| Crystal | Space group | Case | Method | Remark | Result |
|---|---|---|---|---|---|
| Si(001)-(2×1) slab with the remaining surface sites passivated by hydrogen | - | band of the wag of GeH2 bonded to two Si (mixed with the twist of GeH2 bonded to two Si; one mode per cell) at the reacting site before the step Cl* + H* → HCl(g) (with one atom from each of two neighbouring top atoms that aren't dimerised (SiH-Cl and GeH-H); each site atom also has an outer H), simulation cell of 2.4 nm² | PBEsol | - | harmonic frequency 562 1/cm |
| β-Si3N4 | P6_3/m | (C_Si–B_Si) defect complex, charge +1, Cs symmetry, local vibrational mode: the highest of 4 found about its light atoms, mainly a stretch of N-C | PBEsol at r2SCAN's lattice | further local modes may be missing | harmonic vibrational frequency 1286 1/cm |
| amorphous SiO2 with 4.1 OH per nm² | - | band of the Si-O stretch of OH bonded to Si (mixed with the motion of the slab's own bonds; the higher in wavenumber of 2 such; 2 modes per cell) at the reacting site after the step O-H* + Hf(NEtMe)4 → O-Hf(NEtMe)3* + HNEtMe, 1.5 nm² cell | rev-vdW-DF2 | such values missed their lab check in r2SCAN+rVV10; one small patch, and a learned potential made the glass; the product may have lower forms | intensity-weighted average harmonic wavenumber 952 1/cm |
| hydroxylated (-111) face of monoclinic-phase HfO2 with singly coordinated OH at 2.3 nm⁻² and bridging OH at 2.3 nm⁻² | - | gain peak (mostly the antisymmetric C-H stretch of CH3 bonded to Si) in the infrared difference spectrum (after less before, reacting groups only, field normal to the surface, 20 cm-1 line width) of the step O-H* + SiMe3(NMe2) → O-SiMe3* + HNMe2, simulation cell of 1.3 nm² | r2SCAN+rVV10 | such values missed their lab check in r2SCAN+rVV10; the product may have lower forms | harmonic frequency 3087 1/cm |
| hydroxylated α-Al2O3(0001), with 15.3 bridging OH per nm² | - | gain peak (mostly the O-H stretch of hydrogen-bonded OH bonded to two Al and Mo; the higher in wavenumber of 2 such) in the infrared difference spectrum (after less before, reacting groups only, field normal to the surface, 20 cm-1 line width) of the step O-H* + MoOCl4 → O-MoOCl3* + HCl, 1.4 nm² cell | r2SCAN+rVV10 | such values missed their lab check in r2SCAN+rVV10; the product may have lower forms | harmonic frequency 3559 1/cm |